r²SCAN predicts that As4Ga2SnZn in I-42m has an E_f of -0.36 eV atom⁻¹.